First-principles data

Within hybrid DFT (HSE06), Ba2ScO3Br in P4/nmm is found to have a computed E_gap of 5.00 eV.